DFT results

crystal & symmetry & method & remark & result \\
\hline
TaScO4 & Cmmm & GGA-PBE & doubtful & mean electron mass 0.87 m_e \\
AlInAu2Sb4 & P222 & GGA-PBEsol & - & volume 23 Å³/atom \\
InYO3 & R32 & GGA-PBEsol & doubtful & hole mass (harmonic mean over directions) 2.399 m_e \\
AuPb4 & Ccce & TPSS & - & computed band gap 0.0 eV \\